Computed values

We ran PBE+D3(BJ) on CuPt-ordered Ga2AsSb(11-20) (R3m, #160) (film thickness 10.4 Å) (remark: doubtful: it includes the strain energy of another functional's geometry) and found that its surface energy is 0.69 J/m².